Calculated properties

[Ce(SO3)(H2O)7]⁺ dissolved in water, capped square antiprismatic, doublet, ligand bound by 2 O; ligand, in any protonation state: sulfite; ωB97M-V/SMD//B3LYP-D4 with no outer waters; ε_HOMO: -8.794 eV; LUMO energy level (E_LUMO, potentially a diffuse state): 0.342 eV; solvation energy ΔE_solv in implicit solvent: -492.3 kJ mol⁻¹; molecular dipole moment referenced to the center of mass: 20.22 D
aqueous [Zr(C9H6NO)(OH)(H2O)4]²⁺, distorted pentagonal bipyramidal, singlet, ligand bound by 1 phenolic O and 1 ring N; ligand, in any protonation state: 8-hydroxyquinolinate; ωB97M-V/SMD//B3LYP-D4 with no outer waters; ε_HOMO: -8.339 eV; LUMO energy level (E_LUMO, potentially a diffuse state): -0.313 eV; solvation energy ΔE_solv in implicit solvent: -861.4 kJ mol⁻¹; molecular dipole moment referenced to the center of mass: 20.95 D
[CoBr2(H2O)4] in water, octahedral, quartet; ωB97M-V/SMD//B3LYP-D4 with no outer waters; ε_HOMO: -9.013 eV; LUMO energy level (E_LUMO, potentially a diffuse state): 0.489 eV; solvation energy ΔE_solv in implicit solvent: -133.0 kJ mol⁻¹; dipole moment: 3.60 D
monoanion [Y(SO4)2(H2O)7]⁻ in water solution, capped square antiprismatic, singlet, ligand bound by 2 sulfuryl O; ligand, in any protonation state: sulfate; ωB97M-V/SMD//B3LYP-D4 with no outer waters; ε_HOMO: -9.822 eV; LUMO energy level (E_LUMO, potentially a diffuse state): 0.535 eV; solvation energy ΔE_solv in implicit solvent: -487.3 kJ mol⁻¹; molecular dipole moment referenced to the center of mass: 25.96 D